Calculated properties

## ordered Hf0.75Zr0.25Co [#166], Co(Zr)^0 center, 32-atom cell, from the pure elements
r2SCAN results
formation energy: 1.39 eV

## hafnium niobium antimonide (HfNb2Sb) [#63], Sn(Sb) center, 12.5% Sn
r2SCAN results
a: 4.387 Å
lattice parameter b: 20.22 Å
c-axis lattice parameter: 3.619 Å
avg. dopant–NN distance (9 neighbors): 2.928 Å
atomic volume change ΔΩ/Ω0: 0.062 %

## Ti2NiAl3 [P63/mmc]
SevenNet-0 (machine-learned potential) results
bulk modulus: 142 GPa

## Cs2LiFeCl6, (110) film, about 14 Å thick
r2SCAN results
remark: not the ground state
highest spin moment of any atom: 4.046 μB

## scandium cobalt indium germanide (Sc3CoIn3Ge2) [#157]
LDA results
density of states within about 0.4 eV of the Fermi energy: 0.470 states/eV per atom

## Pb5S2SeTe2 [C2/m], (010) surface, 4.4 Å film
PBEsol results
EA: 3.35 eV

## BaSrPt2Ga2 [P-3m1]
PET-OMAD-S (machine-learned potential) results
elastic stiffness coefficient c44: 17.51 GPa
polycrystalline Poisson's ratio ν (Hill average): 0.374
polycrystalline longitudinal sound velocity: 3.098 km/s
shear sound speed (polycrystalline): 1.390 km/s
Debye temperature ΘD from the average sound velocity: 160.0 K

## lanthanum chromium aluminum sulfide (La3CrAlS7) [#173], La(i)^0 center, 24-atom cell
PBEsol+DMFT results
largest lasting magnetic moment of any d shell in the paramagnetic regime: 4.552 μB
largest unscreened (instantaneous) d-shell local moment: 4.606 μB

## Ta-W-Cu compound Ta5W4Cu [#123], (110) surface plane, 6.8 Å film
r2SCAN+SOC results
surface energy γ: 3.00 J/m2

## ordered Mg0.25Zn0.75O [#65], Zn(Mg)^0 center, 32-atom cell, from the pure elements
HSE06 results
formation energy: 2.86 eV

## Mn3FeSi4 [R3], Au substituting for Fe, 1 in 4
HSE06 results
density of states within about 0.4 eV of the Fermi energy: 0.290 states/eV per atom
electron spin polarization in an energy window around EF: -13.12 %
total magnetization of the cell: 37.33 μB
highest spin moment of any atom: 3.188 μB

## PNO [#9], S(O) center, 1 in 12
HSEsol results
calculated largest Eg near the Fermi energy: 6.124 eV
calculated occupied-unoccupied gap: 6.124 eV

## Sr-Ca-Au compound Sr2CaAu [#62], (001) surface plane, 10.7 Å film
MS-PBEl results
remark: doubtful: it includes the strain energy of another functional's geometry
surface energy γ: 0.55 J/m2

## praseodymium aluminum silicide (PrAl2Si2) [#164]
HSE06 results
calculated Eg: 0.00 eV

## Al7NAs6 [#146], V(Al)^0 center (site 3 of 3), 42-atom cell
PBEsol results
calculated largest Eg near the Fermi energy: 0.646 eV
calculated occupied-unoccupied gap: 0.000 eV

## zinc-blende ZnSe [#216], Fe(Zn) center, 1 in 27
LDA results
total magnetization of the cell: 4 μB
highest spin moment of any atom: 3.450 μB